Calculated properties

r²SCAN gives Sn₂Ge (space group P4₃2₁2) a net magnetization of 0.00 Bohr magnetons per atom.